At the a calculation of effective masses (r2SCAN on HSE06's structure, without spin-orbit coupling) level, ordered In2Ge0.5Si0.5S2 (P-3m1) shows a ⟨mh*⟩ of 0.54 m_e, an electron density-of-states effective mass of 0.28 m_e, a smallest principal value of the conduction-band effective mass tensor of 0.23 m_e, a heaviest principal electron mass of 1.09 m_e, an interband spacing to the next-higher band at the electron band edge of 0.22 eV and a valence-band DOS effective mass of 0.82 m_e.